Computed values

ordered EuFe2As0.5P1.5 (space group Amm2), constrained to the Eu2Pd4AsP3 lattice by HSEsol (remark: doubtful: the cells may be in different spin or electronic states, so their differences needn't come from the stated change) => electronic density of states near the Fermi level (within about 0.2 eV) 0.231 states/eV per atom, electron spin polarization in an energy window around E_F 29.12 %
Ba1 Pb1 Sr2 Te4 (space group P2/m) by PET-OMAD-S (machine-learned potential) => bulk modulus K 36 GPa